Simulation summary

Crystal & System & Functional & Remark & Mean electron affinity χ of the two faces, referenced to the bulk conduction band minimum [eV] \\
\hline
vacuum-separated Hf$_{0.5}$Zr$_{0.5}$O$_{2}$ (001) slab containing 6 cation planes and constructed from the tetragonal structure (space group P42/nmc) & (hkl) in the 3.6 × 3.6 × 5.2 Å cell setting, Hf/Zr ordered in alternate planes, in-plane ε$_{xx}$ = ε$_{yy}$ = -1.5%, no adsorbates & one-shot HSE06 on r2SCAN+rVV10 orbitals and geometries & not checked against measurements; the k-mesh can miss a band edge & 2.81 \\
vacuum-separated ZrO$_{2}$ (001) slab containing 7 cation planes and constructed from the tetragonal structure (space group P42/nmc) & Miller indices referred to a 3.6 × 3.6 × 5.2 Å cell, clean surface & r2SCAN+rVV10 & not checked against measurements; the k-mesh can miss a band edge & 3.55 \\
a free-standing (001) film of 6 cation layers cut from antipolar orthorhombic (Pbca) HfO2 & indexed on a 10.0 × 5.2 × 5.0 Å cell, with 2 × (O replaced by NH) on each face per 52 Å² cell & r2SCAN+rVV10 & not checked against measurements; sensitive to the arrangement of H; the k-mesh can miss a band edge & 1.90 \\